| Compound | Functional | Remark | Reaction energy (each species adsorbed separately) [eV] |
|---|---|---|---|
| reaction HBr* → Br* + H* on Si/Ti-terminated C54-TiSi2(131) (axes a < b < c) | RPBE//rev-vdW-DF2 | not checked against measurements | -1.57 |
| CCHCHCHC* → CHCHC* + CHC* on the Al/Cu-terminated θ-CuAl2(101) surface | RPBE//rev-vdW-DF2 | not checked against measurements | 0.52 |